DFT results

wurtzite AlN, V_N-Hᵢ pair, q = +2, C3v by HSE06 at r²SCAN's lattice (remark: the H fills the vacancy) → mean separation of the defect's hydrogen atom from 3 neighbouring aluminum atoms 2.023 angstrom